Simulation summary

cubic MnIr₇ (Fm-3m, #225)
functional: SevenNet-0 (machine-learned potential)
remark: not the ground state
formation energy per atom: -0.07 eV per atom

IBrCl2 (P-1)
functional: rVV10
formation energy per atom: -0.49 eV per atom

rhombohedral Na₄BaP₂ (R-3m, #166)
functional: AM05
formation energy per atom: -0.52 eV per atom

trigonal AlGa₂As₂Sb (P3m1, #156)
functional: PET-OMat-S (machine-learned potential)
formation energy per atom: -0.25 eV per atom

rhombohedral Ca₂In₄SO₇ (R3m, #160)
functional: r²SCAN+D3(BJ)-ATM
remark: doubtful: it includes the strain energy of another functional's geometry
formation energy per atom: -2.11 eV per atom

rhombohedral NaRhF₆ (R-3, #148)
functional: BLYP
remark: doubtful: it includes the strain energy of another functional's geometry
formation energy per atom: -1.90 eV per atom

orthorhombic ordered In₀.₅Al₀.₅S (Ima2, #46)
functional: PBEsol+D3(BJ)
remark: doubtful: it includes the strain energy of another functional's geometry
formation energy per atom: -0.83 eV per atom

tetragonal AgCuHgSnS₄ (I-4, #82)
functional: PET-OMat-S (machine-learned potential)
formation energy per atom: -0.27 eV per atom

rhombohedral ordered Sn₀.₇₅Ge₀.₂₅O₂ (R-3, #148)
functional: DFT-PBEsol
formation energy per atom: -1.63 eV per atom

cubic TiNb₂V (F-43m, #216)
functional: DFT-r2SCAN
formation energy per atom: 0.09 eV per atom

tetragonal CaNiGe (P4/nmm, #129)
functional: TM
remark: doubtful: it includes the strain energy of another functional's geometry
formation energy per atom: -0.56 eV per atom

monoclinic LaIn₂SbTe₆ (Pm, #6)
functional: rVV10
formation energy per atom: -0.50 eV per atom